Computed values

r2SCAN+rVV10 run on EtSH adsorbed on GaN(0001), with three F for every four top Ga atoms, molecular adsorbate, areal density 0.95 nm⁻² (remark: the slab has an unscreened polarization field; a bond of the surface opens) finished: shortest S-Ga bond length between adsorbate and surface = 2.36 Å, closest H···F hydrogen-bonding contact, adsorbate S-H as donor = 2.00 Å, largest change in S-H bond length on adsorption = 0.018 Å, largest change in S-C bond length on adsorption = 0.014 Å